DFT results

MgScPt$_4$Si$_2$ (Amm2, no. 38) by r²SCAN → unit-cell edge length a 7.010 angstrom, lattice parameter b 3.543 angstrom, unit cell dimension c 10.11 angstrom
RhSb, (001) slab, about 10 Å thick by GGA-PBEsol → electron work function 4.69 eV
NiBi2F8, neutral Bi vacancy in a sheet, 33-atom cell by r²SCAN (remark: doubtful) → electron affinity (EA) 7.96 eV
Ta$_2$Ge(100) surface (Pnma, no. 62), 6.8 Å film by HSEsol → calculated bandgap energy 0.00 eV; vs measured: bulk Ta2Ge (phase not stated): band gap = 0 eV (a metal, no gap)
AgAuIn$_4$ (I422, no. 97) by HSE03 → atomic volume 22.6 Å³ per atom
WMoS4 (Cm), sheet, 1 layer by DFT-LDA → energy of cleavage 0.33 J/m²
Ni$_4$CuIn (F-43m, no. 216) by OFR2 (remark: not the ground state; doubtful) → D(E) averaged from about 0.4 eV below to about 0.4 eV above E$_F$ 0.995 states/eV per atom
Ag2Ga2TeSe3 (Fmm2) by HSE (remark: doubtful: it includes the strain energy of another functional's geometry) → enthalpy of mixing ΔH$_{mix}$ from the P-4m2 end members AgGaTe$_2$ and AgGaSe$_2$ 8.734 meV/atom
Ba$_2$CrO$_3$F(100) surface (P4/nmm, no. 129), 9.8 Å film by r²SCAN+rVV10 → largest single-site spin moment (m$_{max}$) 2.456 Bohr magnetons
Ge$_3$N$_4$, (0001) slab, about 8 Å thick, with Sb for the outermost N by HSEsol → electron affinity (EA) 4.39 eV
Ga$_8$TeSe$_3$S$_4$ (Cm, no. 8) by MACE-MPA-0+D3(BJ) (machine-learned potential) → B$_0$ 37 GPa
Zr$_3$Ti$_4$As$_4$ (Immm, no. 71), neutral zirconium self-interstitial (Zr$_\text{i}$), 33-atom cell, from the pure elements by MACE-MPA-0 (machine-learned potential) → ΔE$_f$ 2.74 eV
Cr$_2$Mn, (0001) slab, about 12 Å thick ({111} on the underlying cubic axes), with V for the outermost Cr by GGA-PBEsol → electron work function 3.56 eV
Y$_3$Ru$_2$Ni(101) surface (P4/mmm, no. 123), 9.6 Å film by DFT-LDA → electron work function 3.46 eV
CaMgP$_2$Se$_6$, 2D form by AM05 → electron affinity (EA) 3.93 eV
RbMnVBr$_6$ (P312, no. 149) by r²SCAN → unit-cell edge length a 6.762 angstrom, unit cell dimension c 7.744 angstrom
SrSn$_2$Te$_3$(010) surface (Immm, no. 71), 9.6 Å film by HSEsol → calculated bandgap energy 1.12 eV
HfTa$_2$SiGe (Pmc2$_1$, no. 26) by r²SCAN → B$_0$ 192 GPa
Ca$_2$Ir$_4$ZnSi$_3$ (P-4m2, no. 115), arsenic incorporated on the silicon sublattice (AsSi) (4-fold site), 1 in 9 by r²SCAN → unit-cell edge length a 4.144 angstrom, unit cell dimension c 9.924 angstrom, doped-site bond distance d$_{avg}$, averaged over the 4 nearest neighbours 2.539 angstrom, volume change per atom 0.547 %
cubic perovskite BaZrO$_3$, rhodium incorporated on the zirconium sublattice (RhZr), 1 in 7 by GAM → energy of substitution 8.16 eV
Ta$_3$W$_2$Mo$_3$(100) surface (Immm, no. 71), 4.8 Å film by r²SCAN → electron work function 3.76 eV
BaTiPN (P4/nmm, no. 129) by r²SCAN → unit-cell edge length a 4.238 angstrom, unit cell dimension c 9.041 angstrom, theoretical density 4.709 g/cm3, mean nearest-neighbour distance 2.417 angstrom, average N nearest-neighbor distance 2.176 angstrom, average P nearest-neighbor distance 2.318 angstrom
Nb$_2$Fe$_3$Co (R-3m, no. 166), gallium incorporated on the cobalt sublattice (GaCo), 1 in 4 by OFR2 → D(E) averaged from about 0.4 eV below to about 0.4 eV above E$_F$ 1.245 states/eV per atom, spin polarization near E$_F$ 2.17 %, net spin magnetization integrated over the cell 21.51 Bohr magnetons, largest single-site spin moment (m$_{max}$) 1.851 Bohr magnetons
Sc3Zr (P4/mmm), (110) surface, 9.0 Å film by GGA-PBEsol → surface energy per unit area 1.30 J/m²
Cs$_2$TlVSe$_4$(001) surface (I-42m, no. 121), 11.5 Å film by GGA-PBEsol → electron affinity (EA) 4.14 eV
BaBi2F12 (P-1), neutral F vacancy (site 3 of 6), 30-atom cell by HSE06+D3(BJ) → calculated widest gap in the density of states around E$_F$ 3.721 eV, calculated E$_{gap}$ (HOMO-LUMO) 1.826 eV, net spin magnetization integrated over the cell 1 Bohr magnetons, largest single-site spin moment (m$_{max}$) 0.251 Bohr magnetons
Ta$_4$RuRh$_3$Ga$_2$Al$_2$ (Imm2, no. 44) by r²SCAN → average distance from Ru to its 11 nearest neighbors 2.752 angstrom
Rb$_4$ZnCdPbSn (Cm, no. 8) by GGA-PBEsol → B$_0$ 13 GPa
Ga$_5$AlP$_3$Sb$_3$ (Pmm2, no. 25), neutral antisite gallium on the antimony sublattice (GaSb) (site 3 of 3), 24-atom cell by r²SCAN+D3(BJ) → calculated E$_{gap}$ (HOMO-LUMO) 0.000 eV
TaNb2Ag6 (R-3m) by r²SCAN → calculated bandgap energy 0.00 eV
MgCd3S2Se2 (Amm2), neutral S vacancy (next to 2 Cd and 2 Mg), 32-atom cell, from the pure elements by r²SCAN+rVV10 → ΔE$_f$ 3.74 eV
TaW4S9Te (R3m), neutral W vacancy (site 1 of 4), 45-atom cell, from the pure elements by HSE (remark: doubtful: it includes the strain energy of another functional's geometry) → ΔE$_f$ 6.20 eV